1. cubic boron nitride, -3% biaxial strain in the (110) plane, other dimensions held: HSE06@PBE computed energy band gap 5.6 eV; vs experiment: unstrained BN (cubic, F-43m): band gap = 6.0 eV
2. Hg₂MgTe₃ (No. 119): PET-OMAD-S (machine-learned potential) (remark: without LO-TO splitting) ω_max(Γ) 249 cm^-1
3. LaZn5 (P6/mmm): r²SCAN density of states N(E) averaged over approximately EF ± 0.2 eV 0.355 states/eV per atom
4. L12 Pd3Au (Pm-3m): PBEsol frequency of the highest optical mode at Γ in the computed cell 210.8 cm^-1, enthalpy of mixing ΔH_mix with respect to pure Fm3̄m palladium and Fm3̄m gold -46.23 meV/atom
5. wurtzite aluminum nitride, -2% biaxial strain in the (0001) plane: PBE+D3(BJ) average electron effective mass 0.31 m₀
6. rock-salt calcia, at 8 GPa: PBEsol average electron effective mass 0.53 m₀; vs experiment: CaO (phase not stated) at ambient pressure: electron mass = 0.68 m_e (700 to 800 K, polaron, Hall mobility)
7. Li4Zn3CdAs4 (P-43m): PET-OMAD-S (machine-learned potential) isotropic shear modulus μ (Hill approximation) 38.21 GPa, Young's modulus E in the Hill approximation 93.45 GPa, frequency of the highest optical mode at Γ in the computed cell 364.3 cm^-1, formation energy referenced to the F4̄3m phases of LiZnAs and LiCdAs 6.253 meV/atom, νH 0.223, longitudinal acoustic velocity (polycrystalline average) 4.648 km s⁻¹
8. beta-F₂Pb: LDA ΔHf -2.5 eV per atom; vs experiment: formation enthalpy = -675.99 kJ/mol (beta, 298.15 K)